Computed values

Task: estimate the r²SCAN+rVV10 result for a free-standing (0001) film of hexagonal La2O3, space group P-3m1, 4 cation layers thick (2×2 slab with NH3 adsorbed on both sides, 3 per 53 Å² on each, indexed to a 3.9 × 3.9 × 6.1 Å cell) (remark: not checked against measurements).
Answer: surface energy (mean of both faces, relative to the crystal and free NH3 at 0 K) 0.41 J/m2, energy relative to the bulk hexagonal (P-3m1) phase and free NH3 at 0 K 168.7 meV per cation and energy change from the bare film (per NH3 taken up, negative if favorable) -0.632 eV

Task: estimate the PBEsol on r²SCAN+rVV10 geometries result for a vacuum-separated HfO2 (001) slab containing 6 cation planes and constructed from the antipolar orthorhombic structure (space group Pbca) (indices based on a 10.0 × 5.2 × 5.0 Å unit cell, +3% in-plane biaxial strain, no adsorbates) (remark: not checked against measurements; it may have no barrier to the lower form; only metastable).
Answer: surface energy (mean of both faces, relative to the equally strained crystal) 1.65 J/m2, energy relative to the bulk monoclinic (P21/c) phase without strain 600.2 meV per cation and magnitude of the difference between its faces' vacuum levels 0.00 eV

Q: What does PBEsol on r²SCAN+rVV10 geometries give for a free-standing (011) film of 6 cation layers cut from polar orthorhombic (Pca21) ZrO2 (polar axis c, with 3 H2O taken up on each face and 1 × (H⁺ taken off on the positive face and H⁺ added on the negative face) per 38 Å² cell) (remark: not checked against measurements)?
A: The surface energy (mean of both faces, relative to the crystal and free H2O at 0 K) is -0.24 J/m2 and the energy relative to the bulk monoclinic (P21/c) phase and free H2O at 0 K is -42.6 meV per cation.

Q: What does LDA on rescaled PBEsol geometries give for the (112) surface of TiN (Fm-3m) (unreconstructed, vicinal to Ti-ended (111), second lowest-energy edge termination in PBEsol at midway chemical potentials, whose least coordinated atom is Ti with 3 neighbours, with 0.33 more N atoms per period than the crystal and its terraces would have) (remark: not checked against measurements)?
A: The surface energy (chemical potentials midway between the pure elements' limits) is 3.68 J/m2.

Q: What does LDA on r²SCAN+rVV10 geometries give for a free-standing (100) film of 6 cation layers cut from α-PbO2-type (Pbcn) TiO2 (indexed on a 4.5 × 5.5 × 4.9 Å cell, with 3 H2O taken up on each face per 27 Å² cell) (remark: the same calculation in r2SCAN+rVV10 missed its lab check)?
A: The surface energy (mean of both faces, relative to the crystal and free H2O at 0 K) is -0.95 J/m2 and the energy change from the bare film (per H2O taken up, negative if favorable) is -1.376 eV.

Q: What does one-shot HSE06 on r²SCAN+rVV10 orbitals and geometries give for a freestanding (011)-oriented monoclinic Hf0.5Zr0.5O2 (P21/c) thin film with a thickness of 8 cation layers (hafnium and zirconium in alternating planes, 1 × (replacement of 3 O with 2 N) on each side per 38 Å² surface cell) (remark: not checked against measurements)?
A: The surface energy (mean of both faces, relative to the crystal and free NH3 and H2O at 0 K) is 3.41 J/m2, the energy relative to the bulk monoclinic (P21/c) phase and free NH3 and H2O at 0 K is 1001.4 meV per cation, the energy change from the bare film (per 3 O replaced by 2 N, taking up NH3 and giving off H2O, negative if favorable) is 4.382 eV and the change in ionisation energy from the bare film (from the bulk band edge, mean of both faces) is -0.97 eV.

Task: estimate the r²SCAN on r²SCAN+rVV10 geometries result for a free-standing (010) film of 7 cation layers cut from β (C2/m) Ga2O3 (indexed on a 12.2 × 3.0 × 5.8 Å cell, bare) (remark: not checked against measurements).
Answer: surface energy (mean of both faces) 1.54 J/m2, energy relative to the bulk β (C2/m) phase 473.5 meV per cation and magnitude of the difference between its faces' vacuum levels 0.00 eV

Q: What does r²SCAN on r²SCAN+rVV10 geometries give for an unsupported GaN(100) film (NaCl structure, Fm-3m, 8 cation layers) (2×2 in-plane cell, uptake of 3 H2O per face per 36 Å²) (remark: the same calculation in r2SCAN+rVV10 missed its lab check; it may have no barrier to the lower form; only metastable)?
A: The surface energy (mean of both faces, relative to the crystal and free H2O at 0 K) is -1.25 J/m2 and the energy change from the bare film (per H2O taken up, negative if favorable) is -1.730 eV.

Task: estimate the r²SCAN+rVV10 on rescaled PBEsol geometries result for the (11 9 -1) surface of Ir (Fm-3m) (unreconstructed, vicinal to (110)) (remark: not checked against measurements).
Answer: surface energy 3.57 J/m2

Q: What does LDA on r²SCAN+rVV10 geometries give for an unsupported (11-20) slab of corundum-type α-Al2O3 (space group R-3c) containing 6 cation layers (hkl for a 4.8 × 4.8 × 13.0 Å cell, surface substitution of 1 × (2 N for 3 O) per 36 Å² cell per side) (remark: not checked against measurements)?
A: The surface energy (mean of both faces, relative to the crystal and free NH3 and H2O at 0 K) is 4.69 J/m2, the energy relative to the bulk α (corundum, R-3c) phase and free NH3 and H2O at 0 K is 867.2 meV per cation, the energy change from the bare film (per 3 O replaced by 2 N, taking up NH3 and giving off H2O, negative if favorable) is 5.072 eV and the magnitude of the difference between its faces' vacuum levels is 0.00 eV.

Q: What does r²SCAN+rVV10 on rescaled PBEsol geometries give for the (20-21) surface of Co (P63/mmc) (unreconstructed, terrace ending in a close pair of planes, vicinal to (10-10), lowest-energy edge termination in PBEsol, whose least coordinated atom is Co with 8 neighbours) (remark: not checked against measurements)?
A: The surface energy is 2.84 J/m2.
When Co (phase not stated) is measured, the mean surface energy is 2.282 J/m² (high temperature, printed temperature unit doubtful).

Q: What does PBEsol on r²SCAN+rVV10 geometries give for an isolated slab of 4 cation layers cleaved from bulk rutile SnO2 (P42/mnm) along the (110) plane (2×1 in-plane cell, uptake of 2 HF per face per 43 Å²) (remark: not checked against measurements)?
A: The surface energy (mean of both faces, relative to the crystal and free HF at 0 K) is -0.26 J/m2, the energy relative to the bulk rutile (P42/mnm) phase and free HF at 0 K is -86.7 meV per cation and the energy change from the bare film (per HF taken up, negative if favorable) is -1.871 eV.

Task: estimate the LDA on rescaled PBEsol geometries result for a (597)-oriented surface of cobalt disilicide (CoSi2) (fluorite-type, no reconstruction, stoichiometric stepped surface with (111) terraces ending in a full Si-Co-Si layer, edge termination ranked second in stability by PBEsol at the midpoint of the chemical potential range, minimum coordination number 5 (on Si)) (remark: not checked against measurements).
Answer: surface energy 2.13 J/m2

Task: estimate the LDA on rescaled PBEsol geometries result for the (3 -1 1) surface plane of platinum (Pt) (Fm-3m) (stepped surface with (100) terraces, unreconstructed) (remark: not checked against measurements).
Answer: surface energy 2.37 J/m2

Task: estimate the r²SCAN+rVV10 on rescaled PBEsol geometries result for a (320)-oriented surface of tungsten disilicide (WSi2) (C11b-type, unreconstructed (110)-vicinal surface) (remark: not checked against measurements).
Answer: surface energy 2.85 J/m2